Calculated properties

Within DFT (PBEsol), C15 ZrW₂ (biaxial ε∥ = +0.5%, (110) plane) is found to have a room-temperature resistivity of 12 μΩ-cm.